- Al17O21N3 in P1, Cu on Al's site: the study of a defect (r2SCAN, against HSE06's band edges) defect formation energy for a midgap Fermi level, minimized over the allowed atomic chemical potentials 3.87 eV
- Mg2SeTe in R3m, As_Te: the study of a defect (r2SCAN+rVV10, against HSE06's band edges) defect formation energy for a midgap Fermi level, minimized over the allowed atomic chemical potentials 0.81 eV
- scandium(III) selenide (Sc2Se3) in Fddd, Mg_i: the study of a defect (r2SCAN, against HSE06's band edges) defect formation energy for a midgap Fermi level, minimized over the allowed atomic chemical potentials -1.05 eV, interstitial E_f at E_F = E_g/2 (elemental chemical potential) -2.01 eV
- corundum-type Mg4O9Ta2 in P-3c1, Cu_i: the study of a defect (r2SCAN, against HSE06's band edges, with one trapped carrier's self-interaction removed) defect formation energy for a midgap Fermi level, minimized over the allowed atomic chemical potentials 2.42 eV, interstitial E_f at E_F = E_g/2 (elemental chemical potential) 2.42 eV
- As4MgSi2Zn in I-4, Li_Mg: the study of a defect (r2SCAN, against HSE06's band edges) defect formation energy for a midgap Fermi level, minimized over the allowed atomic chemical potentials 0.22 eV
- Y2WO6 in P2/c, Na on Y's site: the study of a defect (r2SCAN, against HSE06's band edges, with one trapped carrier's self-interaction removed) defect formation energy for a midgap Fermi level, minimized over the allowed atomic chemical potentials 1.45 eV
- Al3GaO6 in R-3, Be_i: the study of a defect (r2SCAN, against HSE06's band edges, with one trapped carrier's self-interaction removed) defect formation energy for a midgap Fermi level, minimized over the allowed atomic chemical potentials 2.69 eV, interstitial E_f at E_F = E_g/2 (elemental chemical potential) -0.04 eV
- CuNbO3 in C2/m, W_Cu: the study of a defect (r2SCAN, against HSE06's band edges) defect formation energy for a midgap Fermi level, minimized over the allowed atomic chemical potentials 5.15 eV
- zinc silicate-II, P_i: the study of a defect (r2SCAN, against HSE06's band edges) defect formation energy for a midgap Fermi level, minimized over the allowed atomic chemical potentials 3.78 eV, interstitial E_f at E_F = E_g/2 (elemental chemical potential) 3.15 eV
- CdHg3Te4 in P-43m, O_i: the study of a defect (r2SCAN+rVV10, against HSE06's band edges) defect formation energy for a midgap Fermi level, minimized over the allowed atomic chemical potentials 1.49 eV, interstitial E_f at E_F = E_g/2 (elemental chemical potential) -0.32 eV
- BeGe2N4Zn in I-4, W_Ge: the study of a defect (r2SCAN, against HSE06's band edges) defect formation energy for a midgap Fermi level, minimized over the allowed atomic chemical potentials 1.86 eV, defect formation energy at mid-gap on the lowest-energy site under the most favorable growth conditions 1.85 eV